orthorhombic Ag1 Mg2 Sr1 (space group Cmcm), neutral magnesium vacancy, Mg-rich
functional: DFT-r2SCAN
E$_f$: 1.14 eV

rhombohedral Bi3 Sb1 Te6 (space group R$\bar{3}$m), neutral antimony vacancy, Sb-rich
functional: r2SCAN+rVV10
E$_f$: 1.46 eV